Calculated properties

With r2SCAN+rVV10, we obtain for in-layer S_int in 2H-MoS$_{2}$ (free-standing monolayer, ε$_{xx}$ = ε$_{yy}$ = −2%) a most stable charge state for E$_{F}$ at midgap of 0.00 e.